Calculated properties

## MgVBr4 (space group P2/m)
HSE06+D3(BJ) results
volume: 24.9 Å³ per atom

## LiBaAgVSe4 (space group I-4)
DFT-PBEsol results
formation energy: -0.94 eV per atom